Simulation summary

Calculations on willemite-II Si3N4 (I-43d) (+2% biaxial strain in the (001) plane) with PET-OMAD-S+D3(BJ) (machine-learned potential) yield an E_strain of 8.337 meV per atom and an average of the two in-plane principal stresses (tension taken as positive) of 6.908 GPa.